| Crystal | Space group | Functional | Elastic shear modulus [GPa] | Modulus of elasticity [GPa] |
|---|---|---|---|---|
| Re$_6$IrPt | P$\bar{6}$m2 | r²SCAN | 216 | 541 |